Within RPBE//rev-vdW-DF2, the reaction N2* → 2 N* on Ru(0001) precovered with 11.8 O per nm² (1.02 nm² cell) (remark: the reactant is unbound in this method, so this means little) is found to have an activation barrier from the adsorbed reactant of 3.46 eV.
Within RPBE//rev-vdW-DF2, the reaction Mo(PhEt)2* → Mo(PhEt)* + PhEt* on Mo(110) precovered with 4.6 H per nm² (1.75 nm² cell, PhEt: ethylbenzene) (remark: the path may rise further; only an estimate, as no saddle converged; the reactant is unbound in this method, so this means little) is found to have an activation barrier from the adsorbed reactant of 1.02 eV.